Task: estimate the PET-OMat-S (machine-learned potential) result for KNaI2 in R-3m.
Answer: G_VRH 6.64 GPa, modulus of elasticity (Hill average) 16.99 GPa, elastic constant C11 20.28 GPa, elastic constant C12 8.05 GPa, elastic constant C13 9.48 GPa and elastic constant C33 20.96 GPa

Task: estimate the MACE-MPA-0 (machine-learned potential) result for Mg2GeSiO6 in R3.
Answer: G_VRH 105.6 GPa, modulus of elasticity (Hill average) 263.9 GPa, elastic constant C11 372.1 GPa, elastic constant C12 131.5 GPa, elastic constant C13 70.47 GPa and elastic constant C33 309.6 GPa